First-principles data

VAu (P4/nmm, tetragonal) / r2SCAN+rVV10 / density of states within about 0.4 eV of the Fermi level 1.041 states/eV per atom
Zr3IrRh2Zn3 (P31m) / r2SCAN+SOC / density of states within about 0.4 eV of the Fermi level 0.683 states/eV per atom
LaRhCuZn (R3m, rhombohedral) / DFT (PBEsol) / density of states within about 0.4 eV of the Fermi level 0.489 states/eV per atom
Sc$_4$ZnN$_3$ (P6$_3$/mmc, hexagonal), point defect Y$_\text{Sc}$ (6-fold site), 12.5% Y doping / r2SCAN meta-GGA / density of states within about 0.4 eV of the Fermi level 0.379 states/eV per atom
Au, point defect Ca$_\text{Au}$, 3.7% Ca doping / optB88-vdW / density of states within about 0.4 eV of the Fermi level 0.305 states/eV per atom
Mg4Au2Ag3 (P-3m1) / DFT (PBEsol) / density of states within about 0.4 eV of the Fermi level 0.269 states/eV per atom
ZrNb2VN4 (Pmm2) / AM05 / density of states within about 0.4 eV of the Fermi level 0.412 states/eV per atom
Zr$_6$Bi$_2$As (P31m, trigonal) / HISS / density of states within about 0.4 eV of the Fermi level 0.551 states/eV per atom
Sc3Rh4Cu (R-3m) / vdW-DF2 / density of states within about 0.4 eV of the Fermi level 0.404 states/eV per atom
ZrFeCoIn (F-43m, cubic) / DFT-LDA (remark: doubtful: the average over energy may be far from the value at the Fermi level itself, and can even change the other way) / density of states within about 0.4 eV of the Fermi level 0.741 states/eV per atom
Pt$_3$Ag (R-3m, rhombohedral) / r2SCAN meta-GGA / density of states within about 0.4 eV of the Fermi level 0.775 states/eV per atom
NiBiSe (P2$_1$3, cubic) / r2SCAN meta-GGA / density of states within about 0.4 eV of the Fermi level 0.479 states/eV per atom
CuAlGe (F-43m, cubic), neutral point defect Cu$_\text{Al}$, 24 atoms per supercell / MS0 / density of states within about 0.4 eV of the Fermi level 0.281 states/eV per atom
Zr$_5$Pb$_3$Te (P6$_3$/mcm, hexagonal), neutral point defect V$_\text{Zr}$ (8-fold site), 36 atoms per supercell / DFT (PBEsol) / density of states within about 0.4 eV of the Fermi level 0.603 states/eV per atom
CoPd$_3$Ni$_4$ (C2/m, monoclinic), point defect Fe$_\text{Co}$, 1 out of 4 / DFT (PBEsol) / density of states within about 0.4 eV of the Fermi level 1.291 states/eV per atom / spin polarisation near the Fermi level -60.33 % / net spin moment of the cell 23.11 μB / largest spin moment on one atom 3.005 μB
Co$_2$AlSi (Fm-3m, cubic), point defect As$_\text{Si}$, 1 out of 8 / DFT (PBEsol) / density of states within about 0.4 eV of the Fermi level 0.466 states/eV per atom / spin polarisation near the Fermi level 9.57 % / net spin moment of the cell 9.834 μB / largest spin moment on one atom 0.668 μB